Q: What does LDA give for ZrPt2SeTe5 [P3m1]?
A: The DOS near E_F (about ±0.2 eV) is 0.312 states/eV per atom.

Q: What does PW91 give for hexagonal MnMoN2 [P-6m2, #187] (cell parameters taken from WMoN2)?
A: The DOS near E_F (about ±0.2 eV) is 0.829 states/eV per atom, the average Fermi velocity is 1.654 10⁵ m/s, the degree of spin polarisation around E_F is 12.65 % and the largest local magnetic moment (spin contribution) is 3.658 μ_B.